Relaxed structures from a DFT study of interstitial O near the interface of HfO2/SiO2 on Si(110)

They can include metastable forms and reference structures, such as a clean host or a free molecule. Learned potentials proposed many of the starting structures, and made any amorphous part.

A periodic cell (H8Hf68O261Si244, charge -2), relaxed in HSE06:
581
Lattice="10.8885 11.549 0 -10.8885 11.549 0 -0.6497 0.8591 35.8661" pbc="T T T"
Si 2.391 5.855 0.181
Si 2.543 9.861 0.243
Si 2.393 17.403 0.188
Si -2.874 6 0.3
Si 1.167 7.91 0.323
Si -4.183 7.975 0.278
Si 6.708 7.975 0.281
Si -8.347 9.862 0.254
Si -2.994 10.04 0.349
Si -2.871 17.549 0.302
Si 1.17 19.459 0.333
Si 7.895 10.04 0.355
Si -4.128 15.513 0.374
Si 6.759 15.512 0.371
Si -4.396 11.933 0.534
Si 6.492 11.934 0.536
Si -2.785 13.597 0.53
Si 8.103 13.598 0.535
Si -8.303 13.687 0.479
Si 2.586 13.686 0.479
Si 1.104 3.942 0.554
Si -9.657 11.774 0.575
Si 1.232 11.773 0.565
Si 1.106 15.49 0.555
Si 3.917 5.963 2.091
Si 3.918 17.512 2.096
Si -5.592 7.908 2.197
Si 5.297 7.907 2.197
Si -7.011 9.799 2.233
Si 3.879 9.798 2.224
Si -1.557 5.98 2.289
Si -0.173 7.918 2.289
Si -1.567 9.854 2.275
Si -5.545 15.618 2.288
Si 5.344 15.617 2.288
Si -1.555 17.53 2.29
Si -0.172 19.468 2.297
Si -1.566 21.404 2.283
Si -1.455 2.098 2.436
Si -5.718 11.755 2.408
Si 5.172 11.754 2.41
Si -1.454 13.646 2.43
Si -6.966 13.727 2.391
Si 3.924 13.727 2.389
Si -0.125 0.171 2.468
Si -0.2 4.057 2.46
Si -0.125 11.718 2.456
Si -0.199 15.605 2.459
Si 2.581 5.988 4.121
Si 2.582 17.537 4.125
Si -2.891 5.997 4.219
Si -4.282 7.894 4.172
Si 1.179 7.892 4.213
Si 6.608 7.894 4.175
Si -8.33 9.795 4.21
Si -2.905 9.809 4.214
Si 2.559 9.794 4.198
Si 7.986 9.809 4.222
Si -4.259 11.735 4.247
Si -4.238 15.622 4.236
Si 6.651 15.621 4.238
Si -2.89 17.546 4.219
Si 1.18 19.442 4.222
Si 1.197 4.09 4.32
Si -9.652 11.734 4.327
Si 1.239 11.733 4.31
Si 6.631 11.734 4.251
Si -8.358 13.707 4.279
Si -2.914 13.669 4.262
Si 2.532 13.707 4.276
Si 7.976 13.668 4.271
Si 1.198 15.639 4.318
Si -1.542 5.987 6.147
Si 3.903 5.98 6.1
Si -5.62 7.892 6.106
Si 5.271 7.891 6.11
Si -6.965 9.815 6.138
Si -1.542 9.81 6.145
Si 3.926 9.813 6.123
Si -5.622 11.749 6.15
Si -5.616 15.612 6.138
Si 5.275 15.611 6.143
Si -1.54 17.538 6.146
Si 3.904 17.528 6.103
Si -1.534 2.129 6.192
Si -0.178 4.068 6.231
Si -0.162 7.893 6.15
Si -0.181 11.742 6.16
Si 5.27 11.748 6.155
Si 10.71 11.742 6.184
Si -6.968 13.686 6.166
Si -1.535 13.679 6.181
Si 3.924 13.685 6.162
Si -0.178 15.617 6.227
Si -0.16 19.444 6.16
Si -1.542 21.36 6.157
Si -2.916 5.982 8.048
Si -4.295 7.889 8.038
Si 6.598 7.892 8.044
Si 1.214 11.745 8.025
Si -2.914 17.534 8.046
Si 2.564 5.964 8.069
Si 1.216 7.903 8.057
Si -8.318 9.826 8.075
Si -2.931 9.809 8.06
Si 2.57 9.823 8.053
Si 7.966 9.811 8.078
Si -9.679 11.744 8.059
Si -4.273 11.754 8.067
Si 6.621 11.754 8.074
Si -8.331 13.681 8.083
Si -2.906 13.682 8.104
Si 2.561 13.682 8.077
Si 7.991 13.679 8.12
Si -4.268 15.603 8.063
Si 1.197 15.601 8.146
Si 6.624 15.599 8.069
Si 2.566 17.516 8.073
Si 1.218 19.456 8.069
Si 1.193 4.051 8.152
Si -1.49 5.991 9.907
Si -0.21 11.732 9.856
Si -1.481 17.554 9.9
Si -0.193 23.279 9.915
Si -1.499 2.118 10.034
Si 3.897 5.933 10.036
Si -5.663 7.889 9.957
Si -0.158 7.913 9.957
Si 5.233 7.886 9.966
Si -7.004 9.827 10.046
Si -1.552 9.817 9.964
Si 3.898 9.828 10.011
Si -5.647 11.754 9.973
Si 5.256 11.755 9.985
Si -7.022 13.685 10.034
Si -1.5 13.676 10.007
Si 3.879 13.688 10.026
Si -5.605 15.575 10
Si 5.293 15.578 10.01
Si 3.898 17.482 10.041
Si -0.148 19.474 9.974
Si -1.548 21.372 9.991
Si -0.174 4.067 10.087
Si -0.175 15.625 10.073
Si 1.105 11.738 11.735
Si -2.82 5.998 11.795
Si -4.206 7.877 11.779
Si 6.693 7.889 11.793
Si -9.801 11.731 11.831
Si -4.244 11.771 11.839
Si 2.35 13.723 11.85
Si -4.045 15.58 11.779
Si 6.849 15.563 11.8
Si -2.818 17.555 11.777
Si 1.221 7.858 11.86
Si -2.883 9.829 11.915
Si 2.487 9.838 11.921
Si 6.656 11.766 11.861
Si -8.541 13.71 11.87
Si 1.218 19.422 11.891
Si 2.523 5.933 11.988
Si -8.393 9.849 11.986
Si 8.027 9.826 11.956
Si -2.807 13.608 11.961
Si 8.103 13.599 12.005
Si 2.523 17.496 11.995
Si 1.008 4.062 12.148
Si 1.009 15.623 12.132
Si -5.52 15.665 13.504
Si 5.358 15.653 13.516
Si -5.751 11.983 13.596
Si 5.117 11.966 13.596
Si -7.047 13.902 13.592
Si 3.826 13.892 13.592
Si -5.523 8.018 13.682
Si 5.364 8.017 13.688
Si 4.045 9.91 13.69
Si -0.157 11.717 13.675
Si -1.626 5.98 13.795
Si 4.062 6.016 13.789
Si -0.118 7.783 13.754
Si -1.424 9.695 13.803
Si -6.815 9.929 13.76
Si -1.642 17.545 13.783
Si 4.061 17.558 13.8
Si -0.115 19.331 13.796
Si -0.115 23.234 13.826
Si -1.429 21.24 13.88
Si -1.676 1.877 14.148
Si -1.692 13.447 14.087
Si -0.492 15.543 14.141
Si -0.471 3.976 14.179
O 1.201 11.879 14.645
O -9.707 11.785 14.798
H -5.002 12.228 14.828
H -2.617 6.215 14.882
H 5.814 12.177 14.863
H -2.65 17.742 14.863
O -4.536 8.336 14.952
O 6.262 8.367 15.011
O 3.286 14.334 15.116
O -7.561 14.361 15.105
O 0.776 7.831 15.159
O -2.152 9.345 15.242
O -5.235 15.538 15.163
O 5.626 15.504 15.177
O 0.786 19.303 15.187
O 3.523 5.492 15.281
O 3.692 9.655 15.283
O 3.506 17.019 15.284
O -2.211 20.835 15.277
O -7.007 9.704 15.374
O -2.654 13.023 15.376
O 8.192 13.042 15.405
O 0.2 4.264 15.661
O 0.162 15.775 15.656
Si -6.754 15.6 15.833
Si 4.109 15.578 15.84
Si -3.618 9.235 15.925
Si 7.219 9.246 15.976
O -4.036 10.795 16.109
O 6.827 10.816 16.118
Si 1.23 11.556 16.217
O 0.373 21.683 16.288
O 0.382 10.186 16.353
Si 0.839 8.645 16.541
Si -9.762 11.631 16.504
Si 0.885 20.195 16.537
Si -3.267 12.14 16.619
Si 7.597 12.151 16.659
O -9.962 13.241 16.721
Si 3.37 9.871 16.83
Si -7.493 9.907 16.888
O 2.676 11.337 16.885
O -8.219 11.319 16.958
O 0.53 12.738 16.997
O 2.39 20.203 17.135
Si -0.134 4.382 17.234
O 2.324 8.677 17.18
Si -0.217 16.05 17.197
O -3.667 8.493 17.339
O -1.462 5.327 17.401
O 7.129 8.537 17.403
O -6.793 15.482 17.417
O 4.063 15.462 17.424
O -1.555 16.953 17.357
O -4.341 12.982 17.51
O 6.506 12.988 17.54
O -0.148 8.063 17.646
O -2.082 11.667 17.617
O 8.767 11.701 17.65
O -0.039 19.565 17.683
O 1.072 5.178 17.993
O 4.486 9.848 17.983
O -0.529 14.702 18.028
O 0.99 16.772 17.987
O -0.483 3.071 18.082
O -6.374 9.86 18.07
O -10.467 11.626 18.246
Si 0.545 1.791 18.347
Si 0.477 13.509 18.393
Si -2.222 5.728 18.736
O -3.809 5.903 18.66
Si -2.295 17.398 18.707
O -3.874 17.541 18.688
O 1.927 13.912 19.003
Si -4.363 13.379 19.091
Si 6.561 13.392 19.115
O -8.902 13.829 19.062
O -1.89 7.311 19.199
Hf -3.997 7.944 19.173
Si -0.411 8.02 19.221
O -1.898 18.952 19.166
Si -0.362 19.554 19.236
O -3.593 14.754 19.314
O 7.256 14.814 19.292
Hf -7.269 15.223 19.309
Hf -3.99 19.694 19.291
Hf 9.558 11.279 19.408
Hf 3.687 15.281 19.352
Si 4.281 9.396 19.543
Hf -1.745 11.155 19.474
Si 1.269 5.554 19.571
O 4.671 7.8 19.571
Si -6.634 9.478 19.635
O -0.078 12.565 19.621
Si 1.209 17.032 19.59
O -6.071 7.904 19.689
O -5.873 13.608 19.734
O 2.855 5.581 19.811
O 8.018 9.743 19.808
O 5.043 13.601 19.776
O 2.794 17.06 19.79
O 0.633 7.016 19.915
O -0.483 9.464 19.947
O -3.127 9.641 19.864
O -3.599 12.192 19.941
O -0.206 1.453 20.002
O 7.371 12.29 19.993
O 0.567 18.475 19.991
O -0.335 20.952 20.037
O -1.873 4.968 20.122
O -8.111 9.781 20.149
O -1.918 16.611 20.078
O 2.91 9.894 20.169
O 5.607 9.86 20.373
O 0.626 4.412 20.496
O 0.521 15.899 20.506
O -5.883 16.319 20.491
O 5.029 16.381 20.521
Hf -3.881 4.574 20.744
O -5.608 10.15 20.685
Hf -3.911 16.155 20.681
O -4.136 6.744 21.029
O -4.239 18.341 21.016
Hf 1.629 13.02 21.062
Hf -9.282 13.111 21.071
O 3.04 14.478 21.122
O -7.853 14.561 21.165
Hf 4.426 6.614 21.314
Hf 7.106 10.812 21.414
O -1.833 11.344 21.514
O 9.17 11.262 21.5
Hf 4.566 18.239 21.465
Hf -3.951 10.793 21.574
O 3.179 12.029 21.828
O -7.685 12.068 21.806
Hf -0.759 4.538 21.921
Hf 4.633 13.602 21.944
Hf -0.817 16.415 21.931
O 3.03 7.951 21.982
O -10.098 11.24 22.018
O 0.732 11.194 21.958
Hf -6.281 13.66 21.957
O -4.485 14.625 22.032
O -1.302 7.551 22.097
Hf 2.478 9.988 22.149
Hf -8.372 10.055 22.127
O 6.413 14.607 22.062
O -1.349 18.869 22.117
O 3.172 19.553 22.077
Hf -0.87 9.514 22.244
Hf -0.883 20.909 22.185
O -2.75 5.036 22.523
O 5.682 11.901 22.514
O -2.894 16.617 22.523
O -3.056 20.736 22.509
O -3.086 9.26 22.602
O -5.195 12.01 22.625
O -1.467 2.804 22.731
O -1.396 14.595 22.746
O 3.355 5.579 22.776
Hf -3.077 7.145 22.799
O 1.033 13.695 22.813
O 3.452 17.154 22.805
Hf -3.22 18.69 22.82
O 0.998 2.242 22.851
O 0.972 20.326 22.905
O 0.444 5.561 23
O 0.949 8.811 22.993
O 0.616 17.14 22.978
O -5.214 7.409 23.127
O 5.559 7.371 23.113
Hf 10.17 12.377 23.181
Hf -0.773 12.518 23.226
Hf 1.754 6.966 23.426
Hf 1.841 18.568 23.457
O 3.787 9.99 23.736
O -7.116 14.447 23.729
O 3.773 14.432 23.699
Hf 7.593 14.383 23.741
Hf -3.302 14.565 23.718
O -7.07 10.045 23.765
O -2.653 12.652 23.828
O -1.106 10.58 23.901
O 8.238 12.429 23.865
O -1.075 21.981 23.854
O 5.99 16.209 24.445
Hf 4.996 11.618 24.503
O -4.91 16.257 24.462
Hf 4.028 16.347 24.507
Hf -6.883 16.393 24.496
Hf -5.995 8.511 24.608
Hf 4.862 8.455 24.616
O 6.285 10.07 24.626
Hf -5.894 11.706 24.566
O -4.589 10.141 24.664
O 6.05 13.37 24.748
Hf -8.97 13.84 24.72
Hf 1.933 13.831 24.707
O -2.54 6.706 24.752
O 3.295 7.099 24.83
O -4.823 13.45 24.81
O -2.572 18.313 24.773
O 3.36 18.688 24.874
O -10.655 12.635 24.986
O 0.192 12.74 25.001
O 3.154 12.298 25.22
O 2.092 4.274 25.259
O -7.735 12.331 25.259
O 2.101 15.808 25.257
O 0.678 6.785 25.373
Hf -2.608 10.511 25.422
Hf 8.305 10.534 25.354
O 0.694 18.358 25.376
O -2.945 3.463 25.635
O -2.936 15.111 25.662
Hf -3.737 5.418 25.988
O -4.994 7.068 26.006
O -1.192 9.182 25.967
Hf -3.742 17.015 26.027
O -5.047 18.64 26.013
O -1.142 20.781 26.011
Hf -1.094 7.305 26.117
Hf -1.082 18.902 26.121
O -1.992 12.02 26.447
O 8.904 12.005 26.454
O -6.37 9.215 26.587
O 4.481 9.226 26.6
O -5.63 11.799 26.639
O 5.269 11.787 26.591
O 3.91 16.937 26.639
O 3.894 5.413 26.654
Hf 6.436 13.849 26.709
Hf -4.423 13.918 26.733
Hf 1.764 5.664 26.782
Hf 1.77 17.212 26.778
O -9.282 13.594 26.873
O 1.624 13.582 26.867
O 7.379 9.834 27.036
Hf -10.976 12.046 27.019
Hf -0.092 12.079 27.02
O -3.502 9.844 27.115
O -6.464 14.105 27.224
O 4.409 14.086 27.187
O -2.301 6.099 27.32
O -2.295 17.7 27.336
Hf -6.423 7.318 27.43
O -9.137 10.823 27.368
O 1.723 10.824 27.351
Hf -7.626 12.347 27.394
Hf 3.262 12.32 27.363
O -4.657 15.841 27.421
O 6.241 15.784 27.386
Hf 4.439 7.341 27.469
O 0.146 4.679 27.569
O 2.424 7.537 27.61
O 0.159 16.231 27.569
O 2.448 19.07 27.61
Hf -5.176 10.198 27.902
Hf 5.736 10.195 27.872
O -0.16 7.433 28
O -0.133 18.981 27.999
Hf 1.103 9.037 28.262
Hf 1.136 20.581 28.263
Hf -6.492 15.739 28.417
Hf 4.418 15.719 28.4
O -0.418 1.744 28.454
O 2.455 4.546 28.465
O -0.5 10.466 28.478
O -4.028 13.181 28.5
O 6.836 13.153 28.487
O -0.417 13.318 28.452
O 2.477 16.088 28.456
O -0.472 21.999 28.494
Hf 1.035 3.036 28.674
Hf 1.057 14.591 28.676
O -5.566 8.495 28.927
O 5.358 8.505 28.931
Hf -1.119 5.672 28.973
O -6.596 11.431 29.012
O 4.297 11.421 28.978
Hf -1.101 17.232 28.97
O -6.007 17.62 29.043
O 4.924 17.596 29.007
O -8.261 13.376 29.263
O 2.632 13.359 29.25
O -2.638 4.626 29.734
O -2.832 11.296 29.698
O 8.067 11.288 29.666
O -2.618 16.178 29.725
Si -1.362 10.655 29.844
Si -1.353 22.196 29.844
Si 7.318 12.694 29.944
Si -3.567 12.713 29.959
O 0.186 4.32 30.13
O 1.738 8.963 30.071
O 0.209 15.876 30.13
O 1.758 20.507 30.076
O 4.678 14.823 30.314
O -6.218 14.851 30.327
O -1.626 9.191 30.378
O -1.64 20.737 30.38
O -1.162 6.741 30.647
Hf -5.525 7.219 30.608
Hf 5.363 7.235 30.629
Hf -6.787 12.689 30.573
Hf 4.103 12.664 30.551
O -2.545 13.748 30.636
O 8.331 13.738 30.619
O -1.151 18.293 30.65
O -0.45 11.506 30.868
O 6.03 12.442 30.878
O -4.86 12.476 30.891
O -0.457 23.046 30.881
O -3.666 7.583 31.011
O -3.66 19.12 31.031
Si -2.721 3.736 31.066
Si -2.709 15.3 31.064
Si -2.103 7.909 31.205
Si -2.097 19.454 31.212
O -6.89 8.375 31.388
O 3.985 8.395 31.377
Si 2.392 8.49 31.486
Si 2.408 20.036 31.493
O 0.429 2.315 31.676
Si 0.045 3.894 31.701
O 0.432 13.87 31.674
Si 0.057 15.451 31.7
Si -5.692 15.606 31.714
Si 5.19 15.585 31.703
O 4.843 17.134 31.682
O -6.038 17.155 31.712
O 1.786 7.05 31.915
O 6.785 15.433 31.878
O -4.094 15.456 31.871
O 1.789 18.603 31.925
O -1.505 4.074 32.108
O -7.594 11.796 32.132
O 3.292 11.776 32.111
Si -11.107 12.446 32.144
Si -0.218 12.451 32.137
O -1.493 15.64 32.105
O 1.091 4.668 32.659
O 1.995 9.515 32.658
O 1.101 16.218 32.665
O 2.017 21.069 32.661
O -1.92 8.311 32.765
O -6.452 14.681 32.835
O 4.426 14.674 32.832
O -1.905 19.861 32.77
O -1.605 12.65 32.941
O 9.284 12.653 32.948
Si -8.6 11.034 33.138
Si 2.284 11.029 33.127
O -10.028 11.778 33.126
O 0.862 11.784 33.119
Si 1.28 6.2 33.178
Si 1.287 17.75 33.186
O -0.183 6.623 33.684
O -0.177 18.169 33.696
Si -1.319 7.673 34.093
Si -1.312 19.221 34.1
O 2.263 6.411 34.474
Si -1.929 12.7 34.512
Si 8.96 12.699 34.519
Si -6.53 14.626 34.457
Si 4.358 14.623 34.455
O 2.27 17.961 34.483
O -8.142 10.938 34.706
O 2.747 10.935 34.694
O -2.47 6.884 34.906
O -2.718 11.335 34.912
O 8.17 11.335 34.917
O -2.746 14.04 34.936
O 8.145 14.04 34.943
O -8.071 14.629 34.945
O 2.818 14.628 34.945
O -2.469 18.433 34.907
H -5.731 8.801 34.951
O -0.642 8.829 35.004
H 5.16 8.802 34.954
O -5.851 13.257 35.014
O 5.038 13.255 35.014
O -5.773 15.971 34.976
O 5.118 15.967 34.971
O -0.639 20.376 35.014
O -0.515 12.802 35.245
O -0.516 1.249 35.255
H -0.492 4.623 35.286
H -0.491 16.17 35.287
